formula	case	method	remark	result
w-CoO(0001) with a bridging OH density of 5.7 × 10¹⁴ cm⁻² (Co native oxide model)	reaction C3H9OSi* + H* → C3H10OSi at a full inhibitor layer of (dimethylamino)trimethylsilane (bound by SiMe3(NMe2) + H* → SiC3H9* + C2H7N; 2.8 per nm²), 1.40 nm² periodic slab model	transition-state theory on rev-vdW-DF2//r2SCAN+rVV10	r2SCAN+rVV10 missed its lab check on layers' densities and losses; the saddle may be that of another motion; this method nearly closes the oxide's gap	Arrhenius E_a,fwd at 250 °C 0.88 eV; log10 of the forward reaction rate constant in s⁻¹, T = 250 °C 5.2; log10(k_rev/s⁻¹) at 250 °C 12.5
amorphous MoO3 with an OH density of 4.1 nm⁻², as a model of native Mo oxide	reaction [C5H4N]H* + Ru(EtCp)2 → [C5H4N]Ru(EtCp)* + EtCpH (Ru(EtCp)2 = bis(ethylcyclopentadienyl)ruthenium) at a full inhibitor layer of pyridine (bound by pyridine → C5H4N* + H*; 2.0 per nm²), less one molecule per cell,, 10 Pa gas pressure, 1.46 nm² cell	transition-state theory on rev-vdW-DF2//r2SCAN+rVV10	not checked against measurements; a structure isn't fully relaxed; from a constrained structure, not a true saddle; one patch of a glass that a learned potential made; with estimated vibrations	log10 k_fwd (k_fwd in s⁻¹, adsorbed reactant) at 250 °C -16.1
wurtzite ZnO(0001) surface hydroxylated with 5.6 OH/nm² at bridging sites	bis(ethylcyclopentadienyl)ruthenium adsorbed on a full inhibitor layer of aniline (bound by aniline + OH* → C6H6N* + H2O; 4.9 per nm²), 1.44 nm² periodic slab model	rev-vdW-DF2//r2SCAN+rVV10	not checked against measurements; the polar slab has an unscreened field	adsorption energy of the intact molecule, negative when bound -0.68 eV
OH-terminated amorphous HfO2 (6.7 OH nm⁻²)	reaction C2F3O2* + H2O → CF3COOH + OH* at a full inhibitor layer of CF3COOH (bound by CF3COOH + OH* → C2O2F3* + H2O; 4.2 per nm²), 10 Pa gas pressure, 1.19 nm² cell	transition-state theory on rev-vdW-DF2//r2SCAN+rVV10	r2SCAN+rVV10 missed its lab check on layers' densities and losses; a higher saddle may lie on the way; one patch of a glass that a learned potential made	Arrhenius activation energy for reaction from the adsorbed state (250 °C) 1.51 eV; log10 k_fwd (k_fwd in s⁻¹, adsorbed reactant) at 250 °C -2.0; log10(k_rev/s⁻¹) at 250 °C 11.6; log10 of the probability of reaction per gas-surface collision at 250 °C -9.0
Si(100)-(2×1), with one NH2 and one H on each dimer, and every NH2 on the same side of the row	reaction Si-H* + HfCl4 → Si-HfCl3* + HCl, 1.18 nm² cell	rev-vdW-DF2//r2SCAN+rVV10	not checked against measurements	ΔE_rxn (separated reactants → adsorbed products) 0.42 eV; reaction energy including product desorption, relative to the separated reactants 0.77 eV; reaction energy including product desorption, relative to the separated reactants, with the surface annealed 0.62 eV; E_des of the gaseous product 0.35 eV
Si0.5Ge0.5(100) with OH on each dimer's Si and H on its Ge, on alternate sides of the row	reaction Ge-H* + MoOCl4 → Ge-(MoOCl4·H)*, 1.22 nm² periodic slab model	r2SCAN+rVV10	this method missed its lab check on barriers; an electron probably moves on adsorption; one random arrangement of the alloy	reaction barrier from the adsorbed state 1.31 eV
clean Mo(110)	reaction [C7H5O2]* + MoO2Cl2 → Cl* + [C7H5O2]MoO2Cl* at a full inhibitor layer of benzoic acid (bound by PhCOOH → C7H5O2* + ½ H2; 2.0 per nm²), 10 Pa gas pressure, 1.54 nm² cell	transition-state theory on rev-vdW-DF2//r2SCAN+rVV10	not checked against measurements; a lower path may exist; from a constrained structure, not a true saddle; the top may be a constrained point on the way into the layer; with estimated vibrations	Arrhenius activation energy for reaction from the adsorbed state (400 °C) 1.52 eV; log10 k_fwd (k_fwd in s⁻¹, adsorbed reactant) at 400 °C 1.8; log10(k_rev/s⁻¹) at 400 °C 9.7; log10(forward TOF / s⁻¹) at 400 °C, without the back reaction 1.4
clean c-TaN(100), distorted	reaction RuCpEt(CO)2 → C9H9O2Ru* + H* (by C-H scission, with the H going to the surface's N; RuCpEt(CO)2 = dicarbonyl(cyclopentadienyl)(ethyl)ruthenium), 1.54 nm² periodic slab model	r2SCAN+rVV10	this method missed its lab check on barriers; a structure isn't fully relaxed; the ideal slab's distortion is peculiar to this cell	reaction barrier from the adsorbed state 1.50 eV; ΔE‡ relative to the separated reactants -1.48 eV
bare Ru(0001)	reaction C2H5S* + H2O → C2H6S + OH* at a full inhibitor layer of diethyl sulfide (bound by Et2S → C2H5S* + C2H5*; 2.5 per nm²), 1.57 nm² cell, gas at 10 Pa	transition-state theory on r2SCAN+rVV10	this method missed its lab check on layers' densities and losses; the reference surface relaxed to a lower form	Arrhenius activation energy for reaction from the adsorbed state (250 °C) 1.14 eV; log10(ν / s⁻¹) of the reaction out of the adsorbed state at 250 °C 12.4; log10 k_fwd (k_fwd in s⁻¹, adsorbed reactant) at 250 °C 1.4; log10(k_rev/s⁻¹) at 250 °C 12.2; E_a,des of the gaseous product at 250 °C (Arrhenius) 1.21 eV; log10 A (s⁻¹) for desorption of the gaseous product at 250 °C 17.8
bare Co(0001)	reaction Ru(tmm)(CO)3 → C7H5O3Ru* + H* (by C-H scission; Ru(tmm)(CO)3 = tricarbonyl(trimethylenemethane)ruthenium) at a full inhibitor layer of ethanol (bound by EtOH → C2H5O* + ½ H2; 5.4 per nm²), less one molecule per cell,, 1.47 nm² cell, gas at 10 Pa	transition-state theory on r2SCAN+rVV10	not checked against measurements; assumes that the H is carried off; from a constrained structure, not a true saddle; the inhibitors move aside, over an unknown barrier; the reference layer relaxed to a lower form; the top may be a constrained point on the way into the layer; with estimated vibrations	base-10 logarithm of the per-site net rate in s⁻¹ at 150 °C, assuming no competing reactions -6.1; base-10 logarithm of the per-site net rate in s⁻¹ at 250 °C, assuming no competing reactions -5.1; base-10 logarithm of the per-site net rate in s⁻¹ at 350 °C, assuming no competing reactions -4.4
bare TiN(100) slab	reaction ZnEt2 → ZnEt* + Et* (ZnEt2 = diethylzinc) at a full inhibitor layer of aniline (bound by aniline → C6H6N* + ½ H2; 4.5 per nm²), less one molecule per cell,, 1.78 nm² periodic slab model	r2SCAN+rVV10	-	transition-state Zn–C distance (reacting atoms) 2.16 Å; transition-state Zn–N distance (reacting atoms) 3.61 Å; transition-state C–Ti distance (reacting atoms) 2.44 Å
clean W(110)	reaction C4H7O* + H2O → C4H8O + OH* at a full inhibitor layer of butanoic acid (bound by nPrCOOH → C4H7O* + O* + ½ H2; 4.0 per nm²), 10 Pa gas pressure, 1.48 nm² cell	transition-state theory on optB88-vdW//r2SCAN+rVV10	r2SCAN+rVV10 missed its lab check on layers' densities and losses	Arrhenius activation energy for reaction from the adsorbed state (250 °C) 0.38 eV; log10 k_fwd (k_fwd in s⁻¹, adsorbed reactant) at 250 °C 8.2; log10(k_rev/s⁻¹) at 250 °C 3.1; E_a,des of the gaseous product at 250 °C (Arrhenius) 1.81 eV; log10[k_des(product) (s⁻¹)] at 250 °C 1.4; log10 of the probability of reaction per gas-surface collision at 250 °C -6.5
clean Pt(111)	reaction Ru(dmpd)2 → Ru(dmpd)* + dmpd* (Ru(dmpd)2 = bis(2,4-dimethylpentadienyl)ruthenium), 1.07 nm² periodic slab model	RPBE//r2SCAN+rVV10	not checked against measurements; its electronic state is in doubt	ΔE_rxn (separated reactants → adsorbed products) 0.06 eV
bare Cu(111)	reaction Ru(acac)2(CO)2 → Ru(acac)(CO)2* + acac* (Ru(acac)2(CO)2 = bis(acetylacetonato)dicarbonylruthenium) at a full inhibitor layer of aniline (bound by aniline → C6H6N* + ½ H2; 5.4 per nm²), less one molecule per cell,, 1.48 nm² cell	optB88-vdW//r2SCAN+rVV10	not checked against measurements; a higher saddle may lie on the way; a surface atom is drawn up, over an unknown barrier; an unconfirmed saddle; the inhibitors move aside, over an unknown barrier	ΔE‡ relative to the separated reactants 1.58 eV; reaction barrier from the adsorbed state 2.36 eV; ΔE_TS = E_TS(with inhibitor) − E_TS(without inhibitor), best site on each surface 2.71 eV
clean TiSi2(001) with the C54 structure	reaction C4H9S* → C4H8 + SH* at a full inhibitor layer of butanethiol (bound by BuSH → C4H9S* + H*; 5.1 per nm²), 1.57 nm² periodic slab model	optB88-vdW//r2SCAN+rVV10	r2SCAN+rVV10 missed its lab check on layers' densities and losses; the slab has a lower form	activation energy E_a 1.63 eV; energy of reaction to the adsorbed products 0.98 eV; reaction energy to the separated products 1.64 eV; E_des of the gaseous product 0.66 eV
methyl-functionalized amorphous SiO2 (model of SiOCH) with 2.8 Si-CH3/nm² and 1.4 OH/nm²	reaction O-H* + Si(NCO)4 → O-Si(NCO)3* + HNCO, 1.45 nm² periodic slab model	ωB97M-V//r2SCAN+rVV10	not checked against measurements; one patch of a glass that a learned potential made; the slab may have a lower form	ΔE_rxn (separated reactants → adsorbed products) -1.23 eV; reaction energy including product desorption, relative to the separated reactants -0.74 eV; reaction energy including product desorption, relative to the separated reactants, with the surface annealed -0.88 eV; E_des of the gaseous product 0.49 eV
OH-terminated a-WO3 (4.1 OH/nm²) as a model for tungsten native oxide	reaction Si(nPr)(OMe)3 → Si(nPr)(OMe)2* + OMe* (Si(nPr)(OMe)3 = trimethoxy(propyl)silane), 1.46 nm² periodic slab model	rev-vdW-DF2//r2SCAN+rVV10	r2SCAN+rVV10 missed its lab check on barriers; a higher saddle may lie on the way; an unconfirmed saddle; one patch of a glass that a learned potential made	reaction barrier from the adsorbed state 1.04 eV; ΔE‡ relative to the separated reactants -0.10 eV
amorphous Al2O3 with 7.2 OH per nm²	reaction O-H* + SiCl4 → O-SiCl3* + HCl, 1.11 nm² cell	rev-vdW-DF2//r2SCAN+rVV10	r2SCAN+rVV10 missed its lab check on barriers; a lower path may exist; an adduct forms first, over the path's highest saddle; one patch of a glass that a learned potential made; other bonds change too; the slab has a lower form	transition-state energy (relative to the separated reactants, after an earlier step) -0.52 eV
GaN(0001) surface terminated by OH on three quarters of the top Ga and by H2O on the remaining quarter	reaction O-H* + MoO2Cl2 → O-MoO2Cl* + HCl, 10 Pa gas pressure, 1.05 nm² cell	transition-state theory on r2SCAN+rVV10	this method missed its lab check on sticking probabilities; a lower path may exist; includes a rearrangement of the surface; other bonds change too; the polar slab has an unscreened field; the slab has a lower form	Arrhenius activation energy for reaction from the adsorbed state (250 °C) 0.98 eV; log10(ν / s⁻¹) of the reaction out of the adsorbed state at 250 °C 12.6; log10 k_fwd (k_fwd in s⁻¹, adsorbed reactant) at 250 °C 3.2
OH-terminated amorphous TiO2 (4.1 OH nm⁻²)	reaction Mo(C6H6)2 → Mo(C6H6)* + C6H6, 10 Pa gas pressure, 1.46 nm² cell	transition-state theory on optB88-vdW//r2SCAN+rVV10	not checked against measurements; its electronic state is in doubt; one patch of a glass that a learned potential made	E_a,des of the gaseous product at 250 °C (Arrhenius) 0.55 eV; log10[k_des(product) (s⁻¹)] at 250 °C 10.9
β-Si3N4(0001) with 6.0 OH and 6.0 NH per nm², carrying the product of O-H* + Mo(C6H6)2 → O-Mo(C6H6)(C6H6·H)*	H2 adsorbed, 1.50 nm² cell	r2SCAN+rVV10	not checked against measurements; the slab has a lower form	adsorption energy of the intact molecule, negative when bound -0.08 eV
hydroxylated (0001) surface of hexagonal La2O3 with 10.0 OH groups per nm²	reaction O-H* + Ru(EtCp)2 → O-Ru(EtCp)* + EtCpH (Ru(EtCp)2 = bis(ethylcyclopentadienyl)ruthenium) at a full inhibitor layer of aniline (bound by aniline + OH* → C6H6N* + H2O; 3.3 per nm²), 1.20 nm² periodic slab model	HSE06-D3(BJ)//r2SCAN+rVV10	not checked against measurements; from a constrained structure, not a true saddle; the slab has a lower form; the surface has many forms, and lower ones may exist	ΔE‡ relative to the separated reactants 5.10 eV; reaction barrier from the adsorbed state 5.96 eV; ΔE_TS = E_TS(with inhibitor) − E_TS(without inhibitor), best site on each surface 3.78 eV
disordered RuO2 layer on Ru(0001), with 3.8 OH per nm² (a model of ruthenium's native oxide), carrying the product of MoCl5 → MoCl4* + Cl*	reaction MoCl4* + H2 → MoHCl3* + HCl, 10 Pa gas pressure, 1.57 nm² cell	transition-state theory on optB88-vdW//r2SCAN+rVV10	not checked against measurements; a lower path may exist; a structure isn't fully relaxed; its electronic state is in doubt; one patch of a glass that a learned potential made; the precursor's own reaction is doubtful	Arrhenius activation energy for reaction from the adsorbed state (250 °C) 1.12 eV; log10 k_fwd (k_fwd in s⁻¹, adsorbed reactant) at 250 °C -0.2; log10(k_rev/s⁻¹) at 250 °C 10.5; log10 of the probability of reaction per gas-surface collision at 250 °C -14.7
amorphous Ta2O5 (4.7 OH per nm²) after chemisorption of (ethylcyclopentadienyl)(dimethylpentadienyl)ruthenium as O-Ru(EtCp)* at O-H* sites with release of Hdmpd	reaction Ru(EtCp)* + H2 → RuH(EtCp)* + H* (with that H on an atom that held the fragment), 10 Pa gas pressure, 1.27 nm² cell	transition-state theory on rev-vdW-DF2//r2SCAN+rVV10	not checked against measurements; one patch of a glass that a learned potential made; the precursor's own reaction is doubtful; the slab has a lower form	log10(k_rev/s⁻¹) at 250 °C 8.0